compound & theory & remark & barrier to pass through the sheet from where it lands (from above) [eV] & barrier to pass through the sheet from where it lands (from below) [eV] \\
\hline
one In atom on free-standing monolayer 1H-WSe2 with one Se vacancy in the upper face & RPBE on r²SCAN+rVV10 geometries & not checked against measurements & 6.15 & 5.50 \\